Computed values

At the PBEsol+D3(BJ) level, orthorhombic PNO in I2_12_12_1 (+1.6% uniaxial strain along [100]) shows a calculated energy band gap of 4.97 eV. According to PBEsol, L12 TaRh3 has an electron-phonon resistivity at 300 K of 8.1 micro-ohm cm.